Compound & Case & Method & Remark & Mass density [g/cm³] \\
\hline
amorphous phase of Ti$_{48}$Si$_{12}$N$_{40}$ & rapidly cooled from the liquid state & GGA-PBEsol & a learned potential made the glass & 4.51 \\
amorphous phase of Ti$_{45}$B$_{30}$N$_{25}$ & rapidly cooled from the liquid state & GGA-PBEsol & some light atoms bonded to each other; a learned potential made the glass & 4.56 \\